DFT results

CsIO3 (R3m, no. 160) by r²SCAN => net spin moment 0.00 μB/atom
PdK2C2 (Fddd, no. 70) by r2SCAN+rVV10 => net spin moment 0.00 μB/atom
full-Heusler Pd2LiSi by PBE => net spin moment 0.00 μB/atom
TlAsS2 (P21, no. 4) by r2SCAN+rVV10 => net spin moment 0.00 μB/atom
Cu3PS4 (Pmn21, no. 31) by r2SCAN+D3 => net spin moment 0.00 μB/atom
K2NiF4-type K2CoF4 (I4/mmm) by r²SCAN => net spin moment 0.00 μB/atom
VAg2RbS4 (I-42m, no. 121) by r²SCAN => net spin moment 0.00 μB/atom
NaPO2F2 (P-421m) by rev-vdW-DF2 => net spin moment 0.00 μB/atom
Ti3C2 (C2/m) by r²SCAN => net spin moment 0.00 μB/atom
MnCoGe2 (P21) by r²SCAN => net spin moment 0.00 μB/atom
Ba4Mn2Nb2O11 (Pm) by r2SCAN+U => net spin moment 0.00 μB/atom
Ga2Bi3Te3Cl9 (P3m1, no. 156) by r2SCAN+D4 => net spin moment 0.00 μB/atom
Cu3TlS2 (R-3m, no. 166) by HSE06 => net spin moment 0.00 μB/atom
NaGaTe2 (I4/mcm) by r2SCAN+rVV10 => net spin moment 0.00 μB/atom
Be2NiZr (R-3m, no. 166) by r²SCAN => net spin moment 0.09 μB/atom
Cu2SO4 (Fddd, no. 70) by r²SCAN => net spin moment 0.00 μB/atom